DFT results

Formula; Space group; System; Functional; Result
Sn2Ge7Si7; Pm; As substituting for Sn (next to 3 Ge and 1 Si), 1 in 4; r2SCAN; "cell length a 6.947 angstrom; b 3.968 angstrom; c-axis length 13.12 angstrom; average distance from the impurity site to the 4 nearest atoms 2.504 angstrom; ΔV_atom/V_atom -1.206 %"
tetragonal CuAl2O4; I4_1/amd; substitutional P on the Al site, 1 in every 8 substituted; PBEsol; "cell length a 5.702 angstrom; c-axis length 8.072 angstrom; average distance from the impurity site to the 6 nearest atoms 1.739 angstrom; ΔV_atom/V_atom -0.474 %"
hexagonal Ti4GaGeN2; P-6m2; -; r2SCAN; "cell length a 3.007 angstrom; c-axis length 13.09 angstrom"
Ba2SrInO; P4/mmm; Zr substituting for Ba, 1 in 12; r2SCAN; "cell length a 5.480 angstrom; c-axis length 5.144 angstrom; average distance from the impurity site to the 2 nearest atoms 2.090 angstrom; ΔV_atom/V_atom -2.524 %"
monoclinic Nb2B3; C2/c; substitutional Ga on the B site (site 1 of 3), 1 in every 30 substituted; r2SCAN; "cell length a 3.327 angstrom; b 19.65 angstrom; c-axis length 3.149 angstrom; average distance from the impurity site to the 3 nearest atoms 2.022 angstrom; ΔV_atom/V_atom 2.068 %"
CuGa2AsSe2; I-4m2; Ge substituting for As, 1 in 9; r2SCAN; "cell length a 3.966 angstrom; c-axis length 16.93 angstrom; average distance from the impurity site to the 4 nearest atoms 2.382 angstrom; ΔV_atom/V_atom 0.138 %"
alpha-Zn3V2O8; -; substitutional Ir on the Zn site (site 2 of 2), 1 in every 6 substituted; r2SCAN; "cell length a 6.063 angstrom; b 11.54 angstrom; c-axis length 8.257 angstrom; average distance from the impurity site to the 6 nearest atoms 2.042 angstrom; ΔV_atom/V_atom 0.335 %"
orthorhombic CuMn2Sn2; Pmma; substitutional Al on the Sn site (6-fold site), Al doping level: 25%; r2SCAN; "cell length a 5.370 angstrom; b 4.257 angstrom; c-axis length 7.517 angstrom; average distance from the impurity site to the 6 nearest atoms 2.655 angstrom; ΔV_atom/V_atom -3.199 %"